When gaseous aniline is calculated with ωB97M-V//ωB97X-D3(BJ), the C 2p character of the orbital vacated on vertical ionization is 69 %, the N 2p character of the orbital vacated on vertical ionization is 28 % and the RMS radius of the orbital vacated by vertical ionization is 2.0 angstrom.
When gaseous Co(acac)2 (name: bis(acetylacetonato)cobalt) is calculated with ωB97M-V//ωB97X-D3(BJ) (remark: spin-contaminated), the C 2p character of the orbital vacated on vertical ionization is 52 %, the O 2p character of the orbital vacated on vertical ionization is 39 %, the Co 3d character of the orbital vacated on vertical ionization is 5 % and the RMS radius of the orbital vacated by vertical ionization is 2.0 angstrom.
We ran ωB97M-V//ωB97X-D3(BJ) on gaseous ZnHMe (name: hydrido(methyl)zinc) and found that its C 2p character of the orbital vacated on vertical ionization is 57 %, its H 1s character of the orbital vacated on vertical ionization is 35 %, its ionized-orbital character not attributable to occupied free-atom shells (vertical ionization) is 5 % and its RMS radius of the orbital vacated by vertical ionization is 1.8 angstrom.
We ran ωB97M-V//ωB97X-D3(BJ) on gaseous SiH3(OPh) (name: (phenoxy)silane) and found that its C 2p character of the orbital vacated on vertical ionization is 80 %, its O 2p character of the orbital vacated on vertical ionization is 17 % and its RMS radius of the orbital vacated by vertical ionization is 2.0 angstrom.
We ran ωB97M-V//ωB97X-D3(BJ) on gaseous ZnMe(nBu) (name: butyl(methyl)zinc) and found that its C 2p character of the orbital vacated on vertical ionization is 80 %, its H 1s character of the orbital vacated on vertical ionization is 8 %, its C 2s character of the orbital vacated on vertical ionization is 5 %, its ionized-orbital character not attributable to occupied free-atom shells (vertical ionization) is 4 % and its RMS radius of the orbital vacated by vertical ionization is 2.1 angstrom.
When gaseous Ga(CH2tBu)Cl2 (name: dichloro(neopentyl)gallium) is calculated with ωB97M-V//ωB97X-D3(BJ), the C 2p character of the orbital vacated on vertical ionization is 53 %, the Cl 3p character of the orbital vacated on vertical ionization is 32 %, the H 1s character of the orbital vacated on vertical ionization is 5 % and the RMS radius of the orbital vacated by vertical ionization is 2.4 angstrom.
We ran ωB97M-V//ωB97X-D3(BJ) on gaseous IrCp(C4H6) (name: (butadiene)(cyclopentadienyl)iridium) and found that its C 2p character of the orbital vacated on vertical ionization is 47 %, its Ir 5d character of the orbital vacated on vertical ionization is 44 %, its H 1s character of the orbital vacated on vertical ionization is 5 % and its RMS radius of the orbital vacated by vertical ionization is 1.9 angstrom.
We ran ωB97M-V//ωB97X-D3(BJ) on gaseous AlMe3(CO) (name: carbonyltrimethylaluminium) and found that its C 2p character of the orbital vacated on vertical ionization is 77 %, its Al 3p character of the orbital vacated on vertical ionization is 9 %, its H 1s character of the orbital vacated on vertical ionization is 6 %, its C 2s character of the orbital vacated on vertical ionization is 5 % and its RMS radius of the orbital vacated by vertical ionization is 1.9 angstrom.